First-principles data

Task: estimate the PET-OMat-S (machine-learned potential) result for C3 Cd2 N6 Zn1 (C2/m).
Answer: ΔE_f -0.02 eV per atom

Q: What does DFT-LDA give for Ni3Ga2Al (P-3m1)?
A: The ΔE_f is -0.54 eV per atom.

Task: estimate the SG4 result for intermetallic WNbAl₁₀ (P312).
Answer: ΔE_f -0.19 eV per atom

Task: estimate the r²SCAN-L result for MgCdZnTe₃ (magnesium cadmium zinc telluride) (P6₃mc) (remark: doubtful: it includes the strain energy of another functional's geometry).
Answer: ΔE_f -0.67 eV per atom

Q: What does DFT (r2SCAN) give for Cu2 Pt1 Ru3 Sc3 Zr3 (Imm2)?
A: The ΔE_f is -0.62 eV per atom.

Q: What does SCAN give for intermetallic Hf₆ZrTiPd₄ (I4mm) (remark: doubtful: it includes the strain energy of another functional's geometry)?
A: The ΔE_f is -0.55 eV per atom.

Task: estimate the r²SCAN+SOC result for Zr₂In₂N (zirconium indium nitride) (R3̄m).
Answer: ΔE_f -0.97 eV per atom

Task: estimate the DFT (r2SCAN) result for Fr₂Ag₂TiTe₄ (francium silver titanium telluride) (C222).
Answer: ΔE_f -0.86 eV per atom

Task: estimate the hybrid DFT (HSE06) result for intermetallic SrPd₂Al (P6₃/mmc) (remark: doubtful: it includes the strain energy of another functional's geometry).
Answer: ΔE_f -0.87 eV per atom

Task: estimate the MACE-MPA-0 (machine-learned potential) result for Ca1 N1 P1 Zn1 (P4/nmm).
Answer: ΔE_f -0.65 eV per atom

Q: What does DFT (PBEsol) give for Au2 Ge1 S1 Te2 (P3m1)?
A: The ΔE_f is -0.04 eV per atom.

Q: What does PET-MAD-S 1.6 (machine-learned potential) give for MgZnSe₂ (magnesium zinc selenide) (P3m1)?
A: The ΔE_f is -1.15 eV per atom.

Q: What does vdW-DF2 give for MgWSe₄ (magnesium tungsten selenide) (P2/c)?
A: The ΔE_f is -0.52 eV per atom.

Task: estimate the DFT (r2SCAN) result for TiHfMoC₃ (titanium hafnium molybdenum carbide) (Imm2).
Answer: ΔE_f -0.73 eV per atom

Task: estimate the hybrid DFT (HSE06) result for TaNbMo2 (P4/mmm) (remark: doubtful: it includes the strain energy of another functional's geometry).
Answer: ΔE_f -0.17 eV per atom

Task: estimate the DFT (r2SCAN) result for Ca₂ZrO₄ (calcium zirconium oxide) (Pbam).
Answer: ΔE_f -3.50 eV per atom

Task: estimate the DFT (r2SCAN) result for intermetallic ErMo₅ (P4/mmm).
Answer: ΔE_f 0.22 eV per atom

Q: What does PET-OMat-S (machine-learned potential) give for Ba1 P1 Ru2 Si1 (I4mm)?
A: The ΔE_f is -0.75 eV per atom.

Q: What does hybrid DFT (HSE06) give for C5 Si4 Sn1 (I4̄m2) (remark: doubtful: it includes the strain energy of another functional's geometry)?
A: The ΔE_f is -0.01 eV per atom.

Q: What does rSCAN give for CsTlTiF₆ (cesium thallium titanium fluoride) (P312) (remark: doubtful: it includes the strain energy of another functional's geometry)?
A: The ΔE_f is -3.21 eV per atom.

Task: estimate the DFT-LDA result for C1 N2 Zr3 (Immm) (remark: doubtful: it includes the strain energy of another functional's geometry).
Answer: ΔE_f -1.80 eV per atom

Task: estimate the r²SCAN+D3(BJ)-ATM result for Ba2CdTeO6 (R-3).
Answer: ΔE_f -2.22 eV per atom

Q: What does DFT-LDA give for Cl1 I5 In2 Pb1 (P1) (remark: doubtful: it includes the strain energy of another functional's geometry)?
A: The ΔE_f is -0.87 eV per atom.

Task: estimate the optB86b-vdW result for In5PAs3Sb (Imm2) (remark: doubtful: it includes the strain energy of another functional's geometry).
Answer: ΔE_f -0.13 eV per atom